Calculated properties

We ran r2SCAN+U on Ba3Ti4O9 (space group C2) and found that its net moment is 0.00 μB/atom.
We ran r2SCAN+rVV10 on Mn₃P₂ (space group P4₂/mcm, tetragonal) and found that its net moment is 0.00 μB/atom.
When V3As2Se3 (space group P21/m) is calculated with HSE06+D3 (remark: the magnetic order is undecided), the net moment is 0.00 μB/atom.
We ran r2SCAN+U on Cu₇ZnO₆ (space group C2/m, monoclinic) and found that its net moment is 0.00 μB/atom.
When Co₂GaTaS₆ (space group P3̄m1, trigonal) is calculated with r2SCAN+rVV10, the net moment is 0.00 μB/atom.
We ran r2SCAN meta-GGA on MgBe₅P₄ (space group P2/m, monoclinic) and found that its net moment is 0.00 μB/atom.
When Mo₇Si₃ (space group Pmc2₁, orthorhombic) is calculated with r2SCAN meta-GGA, the net moment is 0.00 μB/atom.
When MoFeC (space group Fdd2, orthorhombic) is calculated with r2SCAN meta-GGA, the net moment is 0.84 μB/atom.
We ran r2SCAN+rVV10 on GeSeS₃ (space group I4̄2m, tetragonal) and found that its net moment is 0.00 μB/atom.
We ran r2SCAN meta-GGA on NbV₄Ga₃ (space group Cmmm, orthorhombic) and found that its net moment is 0.00 μB/atom.
When PtV2Te3 (space group R-3m) is calculated with r2SCAN+rVV10 (remark: the magnetic order is undecided), the net moment is 0.00 μB/atom.
We ran r2SCAN meta-GGA on CoTi₂WN₅ (space group P3m1, trigonal) and found that its net moment is 0.00 μB/atom.
We ran r2SCAN meta-GGA on PdAgGa₂ (space group Pmc2₁, orthorhombic) and found that its net moment is 0.00 μB/atom.
We ran r2SCAN meta-GGA on SrCoPd (space group P2₁/m, monoclinic) (remark: the magnetic order is undecided) and found that its net moment is 0.64 μB/atom.
When Cu2ScAlO4 (space group Pbcn) is calculated with r2SCAN meta-GGA, the net moment is 0.00 μB/atom.
When Ba₂Co₆Pt₃O₁₄ (space group R3̄m, rhombohedral) is calculated with r2SCAN+U, the net moment is 0.00 μB/atom.
When MoSiO₅ (space group P4/mnc, tetragonal) is calculated with r2SCAN+rVV10, the net moment is 0.00 μB/atom.
We ran r2SCAN+rVV10 on Tl₄O(CO₃) (space group Pc, monoclinic) and found that its net moment is 0.00 μB/atom.
We ran r2SCAN+rVV10 on NbNi₃Se₅ (space group C2/m, monoclinic) and found that its net moment is 0.07 μB/atom.
We ran r2SCAN meta-GGA on In₆O₈(O₂) (space group R3̄, rhombohedral) and found that its net moment is 0.00 μB/atom.
We ran r2SCAN meta-GGA on GeTaN3 (space group C2/m) and found that its net moment is 0.00 μB/atom.
We ran r2SCAN meta-GGA on CuNiF₈ (space group Imm2, orthorhombic) and found that its net moment is 0.00 μB/atom.
When Sn₂GeO₆ (space group Pnnm, orthorhombic) is calculated with r2SCAN+rVV10, the net moment is 0.00 μB/atom.
We ran r2SCAN meta-GGA on BaCo₄Pt₂ (space group P3̄, trigonal) (remark: the magnetic order is undecided) and found that its net moment is 1.04 μB/atom.
We ran rev-vdW-DF2 on GeTeSe (space group P21/m) and found that its net moment is 0.00 μB/atom.
When ZrOS (space group Pnma) is calculated with r2SCAN meta-GGA, the net moment is 0.00 μB/atom.
When Sr3WCr2MnCu2 (space group P3m1) is calculated with r2SCAN meta-GGA (remark: the magnetic order is undecided), the net moment is 0.18 μB/atom.
We ran r2SCAN meta-GGA on HfNi₂N (space group P2₁/c, monoclinic) (remark: the magnetic order is undecided) and found that its net moment is 0.26 μB/atom.
When PdTe₂O₅ (space group P4̄2₁m, tetragonal) is calculated with HSE06+D3, the net moment is 0.00 μB/atom.
When YNbF₆ (space group P2₁/m, monoclinic) is calculated with r2SCAN+rVV10, the net moment is 0.00 μB/atom.
When Nb3N4 (space group P-31m) is calculated with r2SCAN meta-GGA, the net moment is 0.00 μB/atom.
When CuMn(CO₃)₂ (space group P2/c, monoclinic) is calculated with r2SCAN+U, the net moment is 0.00 μB/atom.